r2SCAN+D3(BJ) predicts that C4CuN4Ni in Cmcm (remark: doubtful) has a me* of 1.66 m_0. HSE06 hybrid DFT predicts that C2PbSi5 in Cm has a density of states within about 0.2 eV of the Fermi energy of 0.224 states/eV per atom. rVV10 predicts that HgPSb in Cm (-1.6% strain applied along the [010] axis) has a density of states within about 0.2 eV of the Fermi energy of 0.115 states/eV per atom, a strain energy of 0.942 meV atom⁻¹ and a uniaxial stress (tension positive) of -0.749 GPa. HSE06 hybrid DFT predicts that GePSb3SiZn2 in P1 has a computed minimum direct band gap of 1.100 eV. GFN1-xTB (tight binding) gives Al5As5GaSb in P3m1 a lowest optical phonon frequency at Γ (imaginary shown as negative) of -39.16 cm⁻¹. r2SCAN meta-GGA predicts that NbNiGe (niobium nickel germanide) in P4/nmm has a ρλ product along [001] of 7.503 10⁻¹⁶ Ω m². MACE-MPA-0 (machine-learned potential) predicts that Ca2CuO4 (calcium copper oxide) in I4/mmm has a mean atomic volume of 12.2 Å³ per atom. GLLB-SC gives Ga3InSTe3 in P3m1 (at a pressure of 1.5 GPa) a computed minimum direct band gap of 1.068 eV.